First-principles data

R-niobium pentoxide (C2/m), -1% [010] uniaxial strain
functional: DFT (PBEsol)
remark: without LO-TO splitting
highest-frequency Γ mode without LO–TO splitting: 816 cm-1
experiment: unstrained Nb2O5 (N, C2/m): highest zone-centre phonon 995 cm⁻¹ (298 K)

CsTl2I3 (P-3m1), with the lattice vectors of CsK2I3
functional: DFT-LDA
remark: without LO-TO splitting
highest-frequency Γ mode without LO–TO splitting: 92 cm-1

ordered Zn0.25Hg0.75S (R3m)
functional: DFT (PBEsol)
remark: without LO-TO splitting
highest-frequency Γ mode without LO–TO splitting: 317 cm-1

Ga2Al3As4N (R3m)
functional: DFT (PBEsol)
remark: without LO-TO splitting
highest-frequency Γ mode without LO–TO splitting: 677 cm-1

BaIr2O6 (P-31m)
functional: MACE-MPA-0 (machine-learned potential)
remark: without LO-TO splitting
highest-frequency Γ mode without LO–TO splitting: 570 cm-1

In5N2AsSb2 (R3m)
functional: PET-OMat-S (machine-learned potential)
remark: without LO-TO splitting
highest-frequency Γ mode without LO–TO splitting: 485 cm-1

Ta2Sn2S7Se (P3m1)
functional: rVV10
remark: without LO-TO splitting
highest-frequency Γ mode without LO–TO splitting: 355 cm-1

MgTaAu2 (Pmmm)
functional: hybrid DFT (HSE06)
remark: without LO-TO splitting
highest-frequency Γ mode without LO–TO splitting: 230 cm-1